{"formula": "Fe2Mn", "sg": "C2/m", "xc": "r2SCAN", "remark": "doubtful: it includes the strain energy of another functional's geometry", "ΔEf [eV atom⁻¹]": 0.3}
{"formula": "YSe", "sg": "P63mc", "xc": "SevenNet-l3i5 (machine-learned potential)", "remark": "doubtful: it relaxed to a cell whose proportions differ from the given one's by over 8%", "ΔEf [eV atom⁻¹]": -1.3}
{"formula": "Co2B", "sg": "P63/mmc", "xc": "HSE06", "magnetic moment per atom [Bohr magnetons per atom]": 0.9, "measured": "Co2B (Al2Cu type, I4/mcm): saturation moment per atom = 0.507 μB (bulk magnetic measurements)"}
{"formula": "Sc2Ga4AlInO12", "sg": "C2", "case": "+2% axial strain in the [100] direction", "xc": "HSE06+BSE", "index of refraction n at a wavelength of 589 nm accounting for electron-hole attraction": 2.013}
{"formula": "TiCoCuNi", "sg": "F-43m", "xc": "EAM (force field)", "atomic volume [Å³/atom]": 13}
{"formula": "Ti6C3N2", "sg": "C2/m", "case": "-1% equibiaxial strain in (010)", "xc": "r2SCAN", "longest center-to-vertex distance in the C coordination polyhedron [Å]": 2.176, "lattice strain perpendicular to the (010) planes [%]": 0.519}
{"formula": "Hf5Al2N3", "sg": "R-3m", "xc": "r2SCAN", "atomic volume [Å³/atom]": 15}
{"formula": "MnFeCo3Ni2Pd", "sg": "C2/m", "xc": "HSE06", "DOS within ~0.4 eV of EF [states/eV per atom]": 0.232, "spin polarisation near the Fermi level [%]": -16.48, "maximum spin magnetic moment on a single atom [μB]": 3.983}